DFT results

Within MS-B86bl, the (001) surface of ZrS2 [Fd-3m] (5.1 Å film) (remark: doubtful: it includes the strain energy of another functional's geometry) is found to have a surface energy of 0.38 J/m². Within DFT (PBEsol), a (110) film of CdSiSb2 (about 9 Å thick (on the ordered crystal's own axes), with As for the outermost Sb) is found to have a mean distance to the nearest neighbour of 2.526 Å, a height between the outermost atoms of 7.288 Å and a distance from a replaced site to the nearest atom of the rest of the film of 2.274 Å. Within hybrid DFT (HSE06), a NiPd2(001) slab [I4/mmm] (5.4 Å thin film) (remark: doubtful: it includes the strain energy of another functional's geometry) is found to have a surface energy of 1.23 J/m². A sheet of SSe7Sn3V [Pm] (2 ML) was studied in rVV10, where its net magnetic moment equals 0.05 μB per atom. Within DFT (PBEsol), a GeSc6Te5(010) slab [C2/m] (18.3 Å thin film) is found to have a work function of 3.35 eV. Mg5NiPd4 [P4/mmm] was studied in DFT (LDA) (remark: doubtful: it includes the strain energy of another functional's geometry), where its formation energy equals -0.61 eV per atom. The (10-10) surface of Mg3Y2Au4 [P-3m1] (8.2 Å film) was studied in r²SCAN+D3(BJ) (remark: doubtful: the cells may differ in a second way, such as a distortion that only some of them made, so their differences needn't come from the stated change), where its density of states within about 0.2 eV of the Fermi level equals 0.533 states/eV per atom. Within DFT (PBEsol), the (100) surface of NiHfAs2 [P4/nmm] (9.5 Å film) is found to have a density of states within about 0.2 eV of the Fermi level of 0.702 states/eV per atom. an Al4CoCu2(001) slab [C2/m] (8.0 Å thin film) was studied in HISS, where its work function equals 3.94 eV. Within DFT (r2SCAN), AgPb4 [Ccce] is found to have a density of 10.64 g/cm³, a mean distance to the nearest neighbour of 2.977 Å, a lattice constant a of 6.876 Å, a lattice constant b of 12.04 Å, a lattice constant c of 7.062 Å and a mean distance from Ag to its 8 nearest neighbours of 3.009 Å. Within hybrid DFT (HSE06), zinc-blende GaN [F-43m] is found to have a lattice constant a of 4.493 Å, a density of 6.131 g/cm³, a mean distance to the nearest neighbour of 1.946 Å and a mean distance from Ga to its 4 nearest neighbours of 1.946 Å. As measured, it has a = 4.52 Å (cubic, 300 K) and a density of 6.095 g/cm³ (zincblende). Within DFT (PBEsol), B_i⁰ in Ge3LaTi [P6_3/mmc] (supercell of 30 atoms) is found to have a density of states within about 0.4 eV of the Fermi level of 0.405 states/eV per atom. a Ni3Rh(0001) slab [P6_3/mmc] (8.2 Å thin film) was studied in v2-sregTM, where its net magnetic moment equals 0.82 μB per atom. Mg5ZnIn2 [C2/m] was studied in DFT (r2SCAN), where its density of states within about 0.4 eV of the Fermi level equals 0.357 states/eV per atom. Ca5Zn4Ga [P4/mmm] was studied in DFT (r2SCAN), where its density of states within about 0.2 eV of the Fermi level equals 0.593 states/eV per atom. A neutral Zr vacancy (site 1 of 2) in Zr3In [I4/mmm] (36-atom cell) was studied in DFT (r2SCAN), where its mean outward shift of the defect site's first shell of neighbours equals -0.017 Å and its largest shift of a host atom equals 0.041 Å.